Simulation summary

DFT (r2SCAN) predicts that the (110) surface of HfIr5Al4 [P4/mmm] (4.2 Å film) has a work function φ of 4.77 eV.
r2SCAN+rVV10 predicts that the (010) surface of HfNb3CN2 [Imm2] (11.1 Å film) has a work function φ of 3.31 eV.
HSE12s gives a (100)-oriented surface of tetragonal Ti3Al [I4/mmm, #139] (slab thickness = 7.9 Å) a work function φ of 3.91 eV.
DFT (r2SCAN) gives a (100) film of SrAg2GaSi (about 9 Å thick, orientation given in the ordered crystal's axes, with palladium in place of the outermost silver) a work function φ of 3.57 eV.
DFT (r2SCAN) predicts that a (010)-oriented surface of orthorhombic Fe2Pt3Al [Cmmm, #65] (slab thickness = 17.5 Å) has a work function φ of 4.93 eV.
DFT (LDA) gives the (010) surface of YNiZn3 [P21/m] (6.0 Å film) a work function φ of 3.89 eV.
DFT (r2SCAN) gives the (110) surface of MgRuCoGe [F-43m] (18.8 Å film) a work function φ of 4.25 eV.
DFT (r2SCAN) predicts that the (101) surface of SrRuZnP [P4/nmm] (11.1 Å film) has a work function φ of 3.57 eV.
vdW-DF3-opt1 gives a (100)-oriented surface of orthorhombic Sc2Se [Pnma, #62] (slab thickness = 14.4 Å) a work function φ of 3.66 eV.
r2SCAN+SOC gives a (100)-oriented surface of orthorhombic Au2SnBi [Pmmn, #59] (slab thickness = 8.8 Å) a work function φ of 4.39 eV.
DFT (LDA) predicts that a (100)-oriented surface of tetragonal LaRhSiN [P4/nmm, #129] (slab thickness = 7.9 Å) has a work function φ of 3.50 eV.
DFT (r2SCAN) gives a (001)-oriented surface of monoclinic Ti3Ta2C4 [C2/m, #12] (slab thickness = 19.6 Å) a work function φ of 3.77 eV.
DFT-PBEsol gives the (001) surface of Ru4Ni [Immm] (6.5 Å film) a work function φ of 4.40 eV.
hybrid DFT (HSE06) predicts that the (0001) surface of VNi3 [P63/mmc] (8.2 Å film) has a work function φ of 4.82 eV.
DFT (r2SCAN) predicts that a (010) film of GdSi (approximately 8 Å thick) has a work function φ of 3.22 eV.
r2SCAN+SOC predicts that a (100)-oriented surface of monoclinic PdTe5 [P2/m, #10] (slab thickness = 15.3 Å) has a work function φ of 4.83 eV.